Computed values

Compound; Space group; System; Method; Remark; Result
4H-SiC; P63mc; interstitial W, net spin 1 μB at charge +1 and 0 μB at charge 0; HISS; this method missed its lab check; "E(1+/0) - E_VBM 2.41 eV; E_CBM - E(1+/0) 1.27 eV"
sapphire (aluminum oxide); -; Hf dopant on an Al site (Hf_Al), net spin 0 μB at charge -1 and 1 μB at charge -2; DD-r2SCAN; -; "E(1−/2−) - E_VBM 9.10 eV; E_CBM - E(1−/2−) 1.05 eV"